r2SCAN run on AlIrTiBe (space group F4̄3m) finished: mean electron mass = 2.52 m_e
BEEF-vdW run on Ba2LaTaO6 (space group R-3), +1.5% uniaxial strain along [1-100] (remark: doubtful) finished: hole mass (harmonic mean over directions) = 2.015 m_e
PET-OMat-S (machine-learned potential) run on Al₆Ag₆Ti (space group Immm) finished: volume = 17.7 Å³/atom
Hartree-Fock run on C₁₂H₂₄MnN₆O₂S₄ (space group P2₁/c), at 4 GPa finished: net moment = 0.10 μB/atom